DFT results

1. Y4PtCu3 (space group Pmm2): r2SCAN states at the Fermi level per eV per atom of its element (Y 4d) 0.95, states at the Fermi level per eV per atom of its element (Pt 5d) 0.099, states at the Fermi level per eV per atom of its element (Cu 3d) 0.065